## K2NiF4-type K2CoF4
r2SCAN+U results
maximum local magnetic moment: 2.62 μ_B
μ_0M_s: 0.00 T
energy advantage of parallel spin alignment over the best alternative arrangement: -36 meV per magnetic atom